Computed values

## In-Zn-O in the amorphous phase (In:Zn at. ratio 1:3), O atom (bonded to 3 In and 1 Zn; to 2 In and 2 Zn without the defect; 3.19 Å from the defect) at an O vacancy holding one H (charge -1; as H on metal; the missing O was bonded to 3 In and 1 Zn; nearest metals In at 1.6 Å, In at 2.0 Å, Zn at 2.3 Å, In at 2.7 Å and In at 3.6 Å)
DFT (r2SCAN) results
remark: not checked against measurements; a learned potential made the glass; it may ionize in a larger cell; metals trap two of the electrons, and in HSE06 such forms are almost never as stable as charge +1; without the cell's charged background, about 0.2 eV higher per unit of positive charge; with the core hole its sign may differ
initial-state O 1s binding-energy shift (relative to its element's mean in the defect-free film): -0.31 eV
initial-state O 1s binding-energy shift (relative to the same atom without the defect): -0.27 eV

## reaction Zr(CH3CH(CH2)CH3)CpCl2* → Zr(CH3C(CH2)CH3)CpCl2* + H* on Al-terminated D023-ZrAl3(110)
harmonic transition-state theory on rev-vdW-DF2 results
remark: this method missed its lab check on barriers; a bond is so stretched that an adsorbate may be little more than its pieces; the barrier may be too low, as DFT didn't follow the whole path
log10 of the backward rate constant in s⁻¹ (300 °C, per site at unit coverages): 10.5

## La2Si2O7 glass, reaction Si-O + H2 → Si-H + H-O of one molecule with one Si-O bond, mean over 3 typical bonds
rev-vdW-DF2 on r2SCAN+rVV10 geometries results
remark: the same calculation in r2SCAN+rVV10 missed its lab check on reaction energies; a learned potential made the glass; the search is unsure in glasses with a metal; at some sites the attacked bond doesn't fully break
reaction energy (from the free gas and the empty glass, negative if favourable): 1.53 eV

## In-Ga-Zn oxide (amorphous, 1:4:1 metal atomic ratio), Zn atom (bonded to 4 O; 3.74 Å from the defect) at an O vacancy (charge +2; the missing O was bonded to 1 In and 3 Ga; nearest metals Ga at 2.1 Å, Ga at 2.2 Å, Ga at 2.3 Å, In at 2.5 Å and Ga at 3.1 Å)
DFT (r2SCAN) results
remark: not checked against measurements; a learned potential made the glass; includes a lasting rearrangement of the glass; without the cell's charged background, about 0.2 eV higher per unit of positive charge; with the core hole its sign may differ
initial-state Zn 1s binding-energy shift (relative to its element's mean in the defect-free film): 0.61 eV
initial-state Zn 1s binding-energy shift (relative to the same atom without the defect): 0.33 eV

## polar orthorhombic (Pca21) Hf0.5Zr0.5O2 with Y on 3.12% of the cation sites and F on 1.56% of the anion sites, stress-free, one quasi-random Zr16Hf15YO63F cell, single domain, axis 1 the long one and 3 along the polarization as counted from fluorite
DFT (r2SCAN) results
remark: not checked against measurements
piezoelectric constant e33: -1.35 C/m²
piezoelectric constant e31: -1.84 C/m²
piezoelectric constant e32: -1.64 C/m²
piezoelectric constant e15: -0.30 C/m²
piezoelectric constant e24: 0.67 C/m²

## diamond cubic Si [Fd-3m], Au on Si's site next to interstitial Cr, charge +1, spin 1, about C3v symmetry, nucleus: Si with 4 Si at 2.35 to 2.36 Å, 8.21 Å from the atom with the most spin, mean of 3 alike
r2SCAN on HSE06 geometries results
remark: may be spin-contaminated; the isotropic part lacks core polarization
isotropic ²⁹Si hyperfine coupling a: 7.60 MHz
axial ²⁹Si hyperfine coupling b (A∥ = a + 2b): 2.07 MHz

## In-Zn-O in the amorphous phase (In:Zn at. ratio 2:1), O atom (bonded to 2 In and 2 Zn at 2.03 to 2.21 Å), defect-free, quenched sample 4
HSE06 on r2SCAN geometries results
remark: such values missed their lab check; a learned potential made the glass
quadrupole coupling C_Q of ¹⁷O: 3.59 MHz

## O vacancy near the interface of nitrided SiO2 on 4H-SiC(11-20), 0.6 Å into the amorphous SiO2 from interface 1, at a site bonded to 2 Si
HISS results
remark: one site in one model; the defect moves or rebonds away from this site; the same calculation in HSE06 missed its lab check
effective correlation energy U (charge -1): -1.25 eV

## wurtzite gallium nitride, (Mn_Ga–As_N) defect complex, charge +1, spin 3/2, about Cs symmetry, nucleus: Ga with 4 N at 1.92 to 1.98 Å, 2.88 Å from the atom with the most spin
r2SCAN on HSE06 geometries results
remark: the isotropic part lacks core polarization; in a test radical the isotropic part was over 25% off the all-electron value
isotropic ⁶⁹Ga hyperfine coupling a: 19.1 MHz
axial ⁶⁹Ga hyperfine coupling b (A∥ = a + 2b): 1.05 MHz

## dissociation of adsorbed NH3 into adsorbed NH2 and H on NH-precovered Al/Ni-terminated NiAl(110) (6.4 NH/nm²), 0.94 nm² cell
harmonic transition-state theory on RPBE//rev-vdW-DF2 results
remark: the surface itself rearranges
log10 of the forward rate constant in s⁻¹ (200 °C): 2.9
log10 of the forward rate constant in s⁻¹ (300 °C): 4.6
log10 of the forward rate constant in s⁻¹ (400 °C): 5.8

## cubic Y2O3 [Ia-3], F on O's site next to a vacancy of Y, charge -1, spin 1/2, on the Y site with 6 O at a mean 2.28 Å, about C1 symmetry, nucleus: F with 3 Y at 2.26 to 2.41 Å, part of the defect, 5.05 Å from the atom with the most spin
PBEsol on HSE06 geometries results
remark: this charge is never the stable one
net spin on the atom (in its Voronoi cell): 0.000 electrons

## hydroxylated (101) face of α-cristobalite SiO2 with 4.9 OH nm⁻² present as single silanols, band of the O-H stretch of weakly hydrogen-bonded OH bonded to Si (the lower in wavenumber of 2 such; 3 modes per cell) at the reacting site before the step O-SiMe3* + Al2Me6 → O-Al2Me5* + SiMe4 (earlier: SiMe3(NMe2) binds at O-H and loses NMe2 as HNMe2), 1.6 nm² cell
DFT-PBEsol results
remark: not checked against measurements
infrared intensity (per cell, field normal to the surface): 39 km/mol

## wurtzite aluminum nitride, (S_N–Li_Al) defect complex, charge +2, spin 3/2, about C3v symmetry, nucleus: S with 3 Al at 2.27 Å and 1 Li at 2.30 Å, part of the defect, 2.98 Å from the atom with the most spin
r2SCAN on HSE06 geometries results
remark: the ground state is unsure; the isotropic part lacks core polarization
isotropic ³³S hyperfine coupling a: 27.7 MHz
axial ³³S hyperfine coupling b (A∥ = a + 2b): 2.94 MHz

## MoSi2 [I4/mmm], cleavage through a sheet of Hf on Mo sites in the (001) plane, C11b structure, 2.44 Hf per nm² or 1 per 4 primitive cells of the plane, neutral cell, cut between atomic planes 1.33 Å apart, with Si outermost on both sides
DFT (r2SCAN) results
rigid separation energy (at a rigid opening of 2.2 Å): 4.410 J/m²
rigid separation energy (rigidly separated, far apart): 4.766 J/m²

## Li and Ti co-doped wurtzite GaN (12.5% and 25% of cation sites, respectively), stress-free, one quasi-random Ga30Ti12Li6N48 cell, lowest unconstrained path found for polarization reversal in 48 formula units
HSE06 on r2SCAN+rVV10 geometries results
remark: not checked against measurements
switching barrier: 55.0 meV per formula unit

## monoclinic HfO2 [P21/c], Ti on Hf's site next to interstitial H, net spin 0 μB at charge +1 and 1 μB at charge 0, in a metastable form at charge +1
DD-r2SCAN results
remark: the host also self-traps holes; such barriers missed their lab check, and real ones can be far lower
classical capture barrier from the configuration-coordinate curves (hole capture at charge 0): 1.82 eV
Marcus capture barrier (hole capture at charge 0): 1.47 eV

## F-modified Mo(110) (4.8 F nm⁻² added to the bare surface), recoil ejection of Mo from the surface, kick along the outward normal to the Mo atom, which has 10 Mo-Mo and 2 Mo-F bonds to the surface and lies 1.37 Å below the highest atom, 0.84 nm² cell at 0 K
r2SCAN molecular dynamics results
remark: not checked against measurements
outward kinetic energy left to the Mo once it has escaped (estimated after a recoil of 8.996 eV): 0.11 eV
outward kinetic energy left to the Mo once it has escaped (estimated after a recoil of 9.491 eV): 0.58 eV
outward kinetic energy left to the Mo once it has escaped (estimated after a recoil of 10.17 eV): 1.23 eV

## Ga-Zn-O in the amorphous phase (Ga:Zn at. ratio 5:1), Ga atom (neighbours O at 1.79, 1.81, 1.84 and 1.88 Å; nearest metal Ga at 2.71 Å), defect-free, quenched sample 8
HSE06 ΔSCF on r2SCAN geometries results
remark: not checked against measurements; a learned potential made the glass
core-level Ga 2p binding-energy shift (relative to its element's mean in the defect-free film): -0.38 eV

## In-Ga-O in the amorphous phase (In:Ga at. ratio 3:1), O atom (bonded to 2 In and 1 Ga; 2.97 Å from the defect) at interstitial H (charge -1; as H on metal; nearest metals In at 1.7 Å, In at 2.1 Å, In at 2.9 Å, Ga at 3.0 Å and In at 3.6 Å)
HSE06 on r2SCAN geometries results
remark: such values missed their lab check; a learned potential made the glass; usually not the lowest form at this charge; includes a lasting rearrangement of the glass
quadrupole coupling C_Q of ¹⁷O: 5.43 MHz

## the aqueous cleavage of the Si-Si bond of Si(OH)3-Si(OH)3 (a cluster model of silicon) by HF2⁻, 3 further explicit waters, etchant at 1 mol/L, associative path
PBE0-D3(BJ)/SMD//B3LYP-D4 results
remark: this method missed its lab check
Gibbs energy of the product complex relative to the separated reactants (25 °C): -127.2 kJ/mol

## ordered Hf0.5Zr0.5O2 [Pc], Au_Hf, net spin 0 μB at charge -1 and 1 μB at charge -2
DD-r2SCAN results
remark: such values missed their lab check
vertical emission energy if radiative (electron capture at charge -1): 1.71 eV
vertical photoionization energy (electron release from charge -2): 4.37 eV

## luzonite Ga0.75Al0.25As [P-43m], Re_Ga, an ordered alloy
hybrid DFT (HSE06) results
remark: spin-orbit coupling matters here, and is left out; less sure for a partly filled d or f shell
transition level above valence band (+1/0): 0.43 eV
transition level below conduction band (+1/0): 1.24 eV

## Ga at the Cu(111)/3C-SiC(111) coincidence interface with Si-terminated SiC, one solute atom per 0.72 nm², matched at 13:9 surface cells, rotated by 13.9°, SiC strained by -1.4% and -1.4%
DFT-PBEsol results
remark: the same calculation in r2SCAN missed its lab check; an idealized interface, with no sites tried inside the SiC; the conductor would break within itself first; includes a transfer of charge that parted faces wouldn't have
Rice-Wang change in the work of separation per solute atom (negative if embrittling) (solute on the SiC fracture surface): -1.30 eV

## β-Si3N4(0001) with a mixed termination of 6.0 OH nm⁻² and 6.0 NH nm⁻², etch step (*N)SiF3 + HF(g) → *NH + SiF4(g) (HF breaking the last Si-N back bond, with a neighbouring group of the surface as the proton's relay; once the site has reacted with 2 HF), 1.50 nm² cell
transition-state theory on HSE06-D3(BJ)//r2SCAN+rVV10 with a ωB97M-V cluster correction results
remark: r2SCAN+rVV10 missed its lab check on barriers; a lower path may exist; the surface is metastable, as it has a lower form
log10 of the rate of crossing the barrier in s⁻¹ (from the gas at 1 Torr, per free site, 25 °C): -24.2
log10 of the rate of crossing the barrier in s⁻¹ (from the gas at 1 Torr, per free site, 250 °C): -12.9
log10 of the rate of crossing the barrier in s⁻¹ (from the gas at 1 Torr, per free site, 600 °C): -6.9
log10 of the rate constant of crossing the barrier in s⁻¹ (from the adsorbed state, 25 °C): -22.9
log10 of the rate constant of crossing the barrier in s⁻¹ (from the adsorbed state, 250 °C): -7.9
log10 of the rate constant of crossing the barrier in s⁻¹ (from the adsorbed state, 600 °C): 0.1